Simulation summary

Compound	Case	Theory	Remark	Result
reaction Ru(chd)(CO)3* + O* → Ru(CO)3* + cyclo[CH(O)CH2CH2CHCHCH]* on Ru(10-11)	chd: 1,3-cyclohexadiene	harmonic transition-state theory on optB88-vdW//rev-vdW-DF2	the same calculation in rev-vdW-DF2 missed its lab check on barriers; only an estimate, as no saddle converged	base-10 logarithm of the per-site forward rate constant in s⁻¹ at 200 °C and unit coverages -8.7; base-10 logarithm of the per-site forward rate constant in s⁻¹ at 300 °C and unit coverages -4.9; base-10 logarithm of the per-site forward rate constant in s⁻¹ at 400 °C and unit coverages -2.2
decomposition of surface-bound (CH₃)₃CNH₂ to surface-bound CH₃C(CH₂)(CH₃)NH₂ and H on Ir(111) with 7.8 coadsorbed CO per nm²	in-plane cell area 1.03 nm²	harmonic transition-state theory on optB88-vdW//rev-vdW-DF2	the same calculation in rev-vdW-DF2 missed its lab check on clean surfaces' barriers; the layer rearranges into a higher form than its reference, and a lower one may exist; may be too fast, as any rise to the separated fragments isn't counted	lg(k_fwd/s⁻¹) at 200 °C -0.3; lg(k_fwd/s⁻¹) at 300 °C 2.0; lg(k_fwd/s⁻¹) at 400 °C 3.5; log10 of the reactive uptake coefficient at 300 °C, excluding site blocking by the layer -8.8